Compound  Symmetry  Method  V/N [Å^3/atom]
C15H14BrNO  C2  r2SCAN+rVV10  9.9
monoclinic La₃ZnGa₃ intermetallic  C2/m  DFT-r2SCAN  25.6
tetragonal La₈Ge₅Sb  I-4  DFT-r2SCAN  30.2
tetragonal Ce₃Mn₂P₂N₃  I4/mmm  DFT-r2SCAN  14.9